Computed values

formula & space group & theory & remark & magnetization M [μB per atom] \\
\hline
β-VTeO4 & P21/c & r2SCAN & the magnetic order is undecided & 0.17 \\
CuLuO$_3$ & Cmcm & r2SCAN+U+rVV10 & the magnetic order is undecided & 0.13 \\
In$_2$BaSiSe$_2$S$_4$ & P3$_1$ & HSE06+D3 & - & 0.00 \\
Al$_3$Ni$_2$Li$_3$O$_8$ & C2/m & r2SCAN+U & - & 0.00 \\
Ti$_2$PN & P6$_3$/mmc & r2SCAN & - & 0.00 \\
NpAgO$_4$ & Pbcm & r2SCAN & - & 0.00 \\
IrTiGe & Pnma & r2SCAN & - & 0.00 \\
VGaO$_4$ & P$\bar{1}$ & r2SCAN+U & - & 0.00 \\
Cr$_3$RbO$_5$ & C2/m & r2SCAN & - & 0.33 \\
CsMg$_2$RhTa$_3$O$_{12}$H & P$\bar{1}$ & r2SCAN & - & 0.00 \\
Sn$_2$Ti$_6$N & Fm$\bar{3}$m & r2SCAN & - & 0.00 \\
K2ScMo2O8F & P42/m & r2SCAN+U+rVV10 & - & 0.00 \\
Sc$_{21}$BaB$_{24}$Sb$_6$N$_6$ & P$\bar{6}$2m & PBEsol & - & 0.00 \\
Ta$_3$HfCu$_3$O$_{11}$ & C2/c & r2SCAN+U & - & 0.00 \\
Ti9Si5Te2 & P21/c & PBEsol & - & 0.00 \\
Cd$_4$PdMg$_5$Si$_{10}$P$_{20}$ & I$\bar{4}$ & r2SCAN & - & 0.00 \\